DFT results

According to r²SCAN+rVV10, MgSrBaS3 [Pnma, No. 62] has an rms displacement of Mg along the a axis at 298 K of 0.093 Å, a u_rms(Mg) along b at 298 K of 0.095 Å, an rms vibrational amplitude of magnesium in the c direction at 298 K of 0.099 Å, an rms displacement of S along the a axis at 298 K of 0.097 Å, a u_rms(S) along b at 298 K of 0.100 Å and an rms vibrational amplitude of sulfur in the c direction at 298 K of 0.101 Å.
At the r²SCAN level, ordered Mn2Ga0.5Al0.5 [P-1, No. 2] shows an rms displacement of Mn along the a axis at 298 K of 0.083 Å, a u_rms(Mn) along b at 298 K of 0.080 Å, an rms vibrational amplitude of manganese in the c direction at 298 K of 0.084 Å, an rms displacement of Ga along the a axis at 298 K of 0.083 Å, a u_rms(Ga) along b at 298 K of 0.085 Å and an rms vibrational amplitude of gallium in the c direction at 298 K of 0.086 Å.
According to r²SCAN+U, LiMn(SO4)(OH) [P21/c] has an rms displacement of O along the a axis at 298 K of 0.107 Å, a u_rms(O) along b at 298 K of 0.107 Å and an rms vibrational amplitude of oxygen in the c direction at 298 K of 0.111 Å.
At the r²SCAN level, CaMg2P2O8 [P-3, No. 147] shows an rms vibrational amplitude of calcium in the c direction at 298 K of 0.091 Å, an rms thermal displacement of Ca atoms normal to the c axis at 298 K of 0.094 Å, an rms vibrational amplitude of magnesium in the c direction at 298 K of 0.090 Å, an rms thermal displacement of Mg atoms normal to the c axis at 298 K of 0.092 Å, an rms vibrational amplitude of phosphorus in the c direction at 298 K of 0.087 Å and an rms thermal displacement of P atoms normal to the c axis at 298 K of 0.080 Å.
According to r²SCAN+U, CrAgF4 [P2_1/c, No. 14] has an rms displacement of F along the a axis at 298 K of 0.128 Å, a u_rms(F) along b at 298 K of 0.127 Å and an rms vibrational amplitude of fluorine in the c direction at 298 K of 0.119 Å.
According to r²SCAN, ScIn(AsO4)2 [I-4m2] has an rms vibrational amplitude of oxygen in the c direction at 298 K of 0.076 Å and an rms thermal displacement of O atoms normal to the c axis at 298 K of 0.095 Å.
At the r²SCAN level, huntite-type ErAl3B4O12 shows an rms vibrational amplitude of erbium in the c direction at 298 K of 0.069 Å, an rms thermal displacement of Er atoms normal to the c axis at 298 K of 0.072 Å, an rms vibrational amplitude of aluminum in the c direction at 298 K of 0.061 Å, an rms thermal displacement of Al atoms normal to the c axis at 298 K of 0.057 Å, an rms vibrational amplitude of boron in the c direction at 298 K of 0.070 Å and an rms thermal displacement of B atoms normal to the c axis at 298 K of 0.059 Å.
At the r²SCAN level, KErS2O8 [P2_1/c, No. 14] shows an rms displacement of S along the a axis at 298 K of 0.080 Å, a u_rms(S) along b at 298 K of 0.079 Å, an rms vibrational amplitude of sulfur in the c direction at 298 K of 0.081 Å, an rms displacement of O along the a axis at 298 K of 0.115 Å, a u_rms(O) along b at 298 K of 0.105 Å and an rms vibrational amplitude of oxygen in the c direction at 298 K of 0.116 Å.
According to r²SCAN, ordered CuInTe0.5S1.5 [C2, No. 5] has an rms displacement of Te along the a axis at 298 K of 0.103 Å, a u_rms(Te) along b at 298 K of 0.099 Å, an rms vibrational amplitude of tellurium in the c direction at 298 K of 0.105 Å, an rms displacement of S along the a axis at 298 K of 0.103 Å, a u_rms(S) along b at 298 K of 0.102 Å and an rms vibrational amplitude of sulfur in the c direction at 298 K of 0.102 Å.
At the r²SCAN level, Ba4Ir2O9 [P-3m1] shows an rms vibrational amplitude of barium in the c direction at 298 K of 0.091 Å, an rms thermal displacement of Ba atoms normal to the c axis at 298 K of 0.089 Å, an rms vibrational amplitude of iridium in the c direction at 298 K of 0.067 Å, an rms thermal displacement of Ir atoms normal to the c axis at 298 K of 0.059 Å, an rms vibrational amplitude of oxygen in the c direction at 298 K of 0.110 Å and an rms thermal displacement of O atoms normal to the c axis at 298 K of 0.106 Å.
At the r²SCAN+rVV10 level, YO4N [Pcca, No. 54] shows an rms displacement of O along the a axis at 298 K of 0.108 Å, a u_rms(O) along b at 298 K of 0.102 Å and an rms vibrational amplitude of oxygen in the c direction at 298 K of 0.110 Å.
At the r²SCAN level, AgZnAlF6 [P-31c] shows an rms vibrational amplitude of silver in the c direction at 298 K of 0.111 Å, an rms thermal displacement of Ag atoms normal to the c axis at 298 K of 0.136 Å, an rms vibrational amplitude of zinc in the c direction at 298 K of 0.147 Å, an rms thermal displacement of Zn atoms normal to the c axis at 298 K of 0.100 Å, an rms vibrational amplitude of aluminum in the c direction at 298 K of 0.125 Å and an rms thermal displacement of Al atoms normal to the c axis at 298 K of 0.097 Å.